DFT results

With HSE06 hybrid DFT, we obtain for magnesium cadmium zinc oxide (MgCdZn3O5) (space group R3m, rhombohedral) a frequency of the lowest Γ-point optical mode (negative values denote imaginary frequencies) of 42.42 cm-1. With r2SCAN meta-GGA, we obtain for mercury cadmium zinc telluride (HgCd3ZnTe5) (space group R3m, rhombohedral) a frequency of the lowest Γ-point optical mode (negative values denote imaginary frequencies) of 18.02 cm-1, a directionally averaged lattice thermal conductivity κ_L at 300 K of 1.736 W/m·K, a κ_ph(300 K) perpendicular to the c axis of 1.998 W/m·K and a κ_l,avg (300 K, no isotope scattering) of 1.753 W/m·K. With r2SCAN meta-GGA, we obtain for KHg2InSe4 (space group I222) a frequency of the lowest Γ-point optical mode (negative values denote imaginary frequencies) of 35.88 cm-1, an average high-frequency dielectric constant of 5.796 and a mean long-wavelength refractive index of 2.408. Calculations on Ba2LaO3F (space group P4/nmm, tetragonal) with SevenNet-l3i5 (machine-learned potential) yield a frequency of the lowest Γ-point optical mode (negative values denote imaginary frequencies) of -96.49 cm-1. With rVV10, we obtain for Mo2SSeTe2 (space group R3m) (-2.4% biaxial strain in the (0001) plane) a frequency of the lowest Γ-point optical mode (negative values denote imaginary frequencies) of 24.75 cm-1. Calculations on Ga4N2PAs (space group P3m1) with PET-OMat-S (machine-learned potential) yield a frequency of the lowest Γ-point optical mode (negative values denote imaginary frequencies) of 55.71 cm-1. With r2SCAN meta-GGA, we obtain for iron gallium germanide (FeGaGe) (space group F-43m, cubic) a frequency of the lowest Γ-point optical mode (negative values denote imaginary frequencies) of 183.6 cm-1. Calculations on K2Na2MgZn3P4 (space group Fmm2, orthorhombic) (+3% [100] uniaxial strain, lateral dimensions fixed) with r2SCAN meta-GGA yield a frequency of the lowest Γ-point optical mode (negative values denote imaginary frequencies) of 88.08 cm-1. With DFT (PBEsol), we obtain for magnesium cadmium zinc selenide (MgCd2ZnSe4) (space group P3m1, trigonal) a frequency of the lowest Γ-point optical mode (negative values denote imaginary frequencies) of 27.93 cm-1. With DFT (PBEsol), we obtain for AlBP2 (space group Pmn2_1, orthorhombic) ([100] axis strained uniaxially by +1.5%) a frequency of the lowest Γ-point optical mode (negative values denote imaginary frequencies) of 89.62 cm-1, a directionally averaged lattice thermal conductivity κ_L at 300 K of 57.10 W/m·K and a κ_l,avg (300 K, no isotope scattering) of 57.83 W/m·K. Calculations on SbNO (space group Cc) (-0.5% biaxial strain in the (001) plane) with BEEF-vdW yield a frequency of the lowest Γ-point optical mode (negative values denote imaginary frequencies) of 127.8 cm-1. Calculations on Be3ZnSeTe3 (space group Pm, monoclinic) with GFN1-xTB (tight binding) yield a frequency of the lowest Γ-point optical mode (negative values denote imaginary frequencies) of 63.28 cm-1. Calculations on PtCoO2 delafossite ((10-10) in-plane biaxial strain of +3%) with HSE06 hybrid DFT yield a frequency of the lowest Γ-point optical mode (negative values denote imaginary frequencies) of 163.5 cm-1. Calculations on magnesium cadmium iodide (Mg2CdI6) (space group C2/m, monoclinic) with vdW-DF-C09 yield a frequency of the lowest Γ-point optical mode (negative values denote imaginary frequencies) of 39.53 cm-1. Calculations on copper mercury tin sulfide (Cu2HgSnS4) (space group I-42m, tetragonal) (-2.4% [100] uniaxial strain, lateral dimensions fixed) with r2SCAN meta-GGA yield a frequency of the lowest Γ-point optical mode (negative values denote imaginary frequencies) of 41.30 cm-1. With PET-OMAD-S (machine-learned potential), we obtain for MoRhCu4 (space group F-43m) a frequency of the lowest Γ-point optical mode (negative values denote imaginary frequencies) of 85.33 cm-1. With r2SCAN meta-GGA, we obtain for Nb4AsP3 (space group Pmm2, orthorhombic) ((001) in-plane biaxial strain of -4.5%) a frequency of the lowest Γ-point optical mode (negative values denote imaginary frequencies) of 77.87 cm-1. With HSE06 hybrid DFT, we obtain for intermetallic ZnInSn (space group P4/nmm, tetragonal) (using the ZnInGa cell parameters) a frequency of the lowest Γ-point optical mode (negative values denote imaginary frequencies) of -50.44 cm-1. Calculations on V4NbGe4 (space group I4/m) with PET-OMat-S (machine-learned potential) yield a frequency of the lowest Γ-point optical mode (negative values denote imaginary frequencies) of -110.8 cm-1. With HSE06 hybrid DFT, we obtain for K2MoF5 (space group P4/mmm) (remark: not the ground state; doubtful: two programs disagree under PBEsol) a frequency of the lowest Γ-point optical mode (negative values denote imaginary frequencies) of -65.71 cm-1. Calculations on Rh2PdAuNi4Ge4 (space group I4mm, tetragonal) ((001) in-plane biaxial strain of +1.6%) with r2SCAN meta-GGA yield a frequency of the lowest Γ-point optical mode (negative values denote imaginary frequencies) of 63.33 cm-1. With HSE06 hybrid DFT, we obtain for antiperovskite Co3CuN a frequency of the lowest Γ-point optical mode (negative values denote imaginary frequencies) of 162.3 cm-1. Calculations on intermetallic Nb7Pt (space group P4/mmm, tetragonal) with DFT (PBEsol) yield a frequency of the lowest Γ-point optical mode (negative values denote imaginary frequencies) of 104.7 cm-1. With rVV10, we obtain for SnMgSe2 (space group P63mc) (+1.6% uniaxial strain along [1-100], other dimensions held) a frequency of the lowest Γ-point optical mode (negative values denote imaginary frequencies) of 18.77 cm-1.